Simulation summary

Task: estimate the r²SCAN result for Rb3ZnH5 in I4/mcm.
Answer: mean reaction energy for full H₂ release 1.08 eV per molecule and maximum mass loss as H₂ 1.54 %